First-principles data

We ran evGW0@r2SCAN on Y₄GaAlN₆ (C2/m) and found that its calculated band gap is 1.68 eV.